First-principles data

| crystal | symmetry | system | theory | remark | result |
|---|---|---|---|---|---|
| 6H-ZnS | - | -1.6% (0001) biaxial strain | PET-OMat-S (machine-learned potential) | - | strain energy 4.906 meV per atom; mean in-plane stress σ∥ (positive = tensile) -2.447 GPa |
| ordered Hg0.5Zn0.5S | P3m1, trigonal | -3% [11-20] uniaxial strain | SevenNet-l3i5 (machine-learned potential) | - | strain energy 3.333 meV per atom; stress along the uniaxial loading direction (positive for tension) -1.531 GPa |
| tetragonal NaNbO3 | P4/mbm, tetragonal | -1% (100) biaxial strain | PET-OMAD-S+D3(BJ) (machine-learned potential) | - | strain energy 2.627 meV per atom; mean in-plane stress σ∥ (positive = tensile) -3.726 GPa |
| ordered SnSe0.75S1.25 | Cm, monoclinic | +2.25% (001) biaxial strain | PET-MAD-S 1.6+D3(BJ) (machine-learned potential) | - | strain energy 10.88 meV per atom; mean in-plane stress σ∥ (positive = tensile) 3.111 GPa |
| Pt2CuAl | P4/mmm, tetragonal | +2.4% [001] uniaxial strain | EAM (force field) | doubtful: it relaxed to a cell whose proportions differ from the given one's by over 8% | strain energy 3.008 meV per atom; stress along the uniaxial loading direction (positive for tension) 2.944 GPa |
| orthorhombic GeTe | - | +6.75% shear deformation between [001] and [010] | rev-vdW-DF2 | - | strain energy 22.03 meV per atom; shear component of the stress tensor 3.883 GPa |
| Be2YN2Cl | P-6m2, hexagonal | -1.6% (0001) biaxial strain | PET-OMat-S (machine-learned potential) | - | strain energy 6.508 meV per atom; mean in-plane stress σ∥ (positive = tensile) -5.675 GPa |
| BaSrHf2O6 | P4/mmm, tetragonal | +1% (100) biaxial strain | SevenNet-0 (machine-learned potential) | - | strain energy 3.159 meV per atom; mean in-plane stress σ∥ (positive = tensile) 3.421 GPa |